First-principles data

Ba2LaRuO6 (space group R-3), Pt at the Ru position, 1/4 substitution by MACE-MPA-0 (machine-learned potential) (remark: not the ground state) → substitution energy 1.40 eV
CaYCu2Ge2 (11-20) (space group P-3m1), d_slab = 4.2 Å by WC → work function 2.94 eV
InAl5P3Sb3 (space group P3m1), Cd at the In position, 1/4 substitution by r2SCAN meta-GGA → substitution energy 0.03 eV
RhAgAuZn3 (space group I4/mmm) by r2SCAN meta-GGA → formation energy -0.28 eV/atom